First-principles data

We ran PET-OMAD-S (machine-learned potential) on a Hg3Y(10-10) slab [P63/mmc] (11.3 Å thick layer) and found that its specific surface energy is 0.83 J/m^2.
We ran r2SCAN+D3(BJ)-ATM on an InZrSc(10-10) slab [P63/mmc] (17.3 Å thick layer) (remark: doubtful: the cells may differ in a second way, such as a distortion that only some of them made, so their differences needn't come from the stated change) and found that its specific surface energy is 1.60 J/m^2.
We ran PBEsol on a NiBa2P(11-20) slab [R3m] (8.2 Å thick layer) and found that its specific surface energy is 0.55 J/m^2.
We ran r2SCAN+D3(BJ)-ATM on an IrO3(11-20) slab [R-3c] (7.2 Å thick layer) and found that its specific surface energy is 1.13 J/m^2.
When a CoFeLaB2(100) slab [I-4m2] (7.3 Å thick layer) is calculated with r2SCAN+rVV10, the specific surface energy is 2.64 J/m^2.
We ran LDA on a TiBaO3(110) slab [C2/c] (15.1 Å thick layer) (remark: doubtful: it includes the strain energy of another functional's geometry) and found that its specific surface energy is 0.68 J/m^2.
When a HfScGe4(010) slab [Amm2] (7.6 Å thick layer) is calculated with r2SCAN+SOC (remark: doubtful: it includes the strain energy of another functional's geometry), the specific surface energy is 1.63 J/m^2.
When a TiSrO3(10-11) slab [R-3] (13.3 Å thick layer) is calculated with rigid-ion Morse (force field), the specific surface energy is 1.03 J/m^2.
We ran SG4 on a Ga4In3Ge2(10-10) slab [P-62m] (6.3 Å thick layer) (remark: doubtful: it includes the strain energy of another functional's geometry) and found that its specific surface energy is 0.61 J/m^2.
When a Pd4Si(100) slab [P4/nbm] (11.0 Å thick layer) is calculated with optB86b-vdW (remark: doubtful: it includes the strain energy of another functional's geometry), the specific surface energy is 2.02 J/m^2.
When a SnNb2Hf(010) slab [P21/m] (7.2 Å thick layer) is calculated with r2SCAN, the specific surface energy is 2.10 J/m^2.
We ran PBEsol on a Pd5Se2(001) slab [C2/c] (8.2 Å thick layer) and found that its specific surface energy is 1.00 J/m^2.
When the (10-10) surface of Sc3As2S [P-3m1] (6.5 Å film) is calculated with PET-MAD-S 1.6 (machine-learned potential), the specific surface energy is 1.91 J/m^2.
We ran HSE06 on the (001) surface of HfNb6Mo2 [C2/m] (9.3 Å film) (remark: doubtful: it includes the strain energy of another functional's geometry) and found that its specific surface energy is 2.41 J/m^2.
We ran EAM (force field) on an Au8PdMg2(001) slab [C2/m] (18.6 Å thick layer) and found that its specific surface energy is 1.31 J/m^2.
When a ZnCuOS(11-20) slab [P3m1] (8.3 Å thick layer) is calculated with PBEsol, the specific surface energy is 0.58 J/m^2.
We ran vdW-DF-cx on a ScSe(11-20) slab [P63/mmc] (7.5 Å thick layer) and found that its specific surface energy is 1.14 J/m^2.
We ran r2SCAN on a Sn5As4P(100) slab [I4/mmm] (6.0 Å thick layer) (remark: doubtful: the cell's symmetry or starting geometry may have kept it from a lower structure) and found that its specific surface energy is 0.63 J/m^2.
When an AgLaF4(101) slab [P4/mmm] (13.2 Å thick layer) is calculated with HSE06, the specific surface energy is 0.33 J/m^2.
We ran r2SCAN+SOC on the (110) surface of MgHfPt2Sb2 [I-42d] (11.1 Å film) (remark: doubtful: it includes the strain energy of another functional's geometry) and found that its specific surface energy is 1.35 J/m^2.
We ran r2SCAN on an Al3InAs3Sb(11-20) slab [R3m] (6.3 Å thick layer) and found that its specific surface energy is 0.71 J/m^2.
We ran r2SCAN on the (11-20) surface of RbErO2 [R-3m] (5.2 Å film) and found that its specific surface energy is 1.35 J/m^2.
When a Cu2LiKCl4(001) slab [I222] (4.0 Å thick layer) is calculated with mBEEF (remark: doubtful: it includes the strain energy of another functional's geometry), the specific surface energy is 0.13 J/m^2.
When an orthorhombic Cu3Ge(001) slab (9.0 Å thick layer) is calculated with r2SCAN, the specific surface energy is 1.02 J/m^2.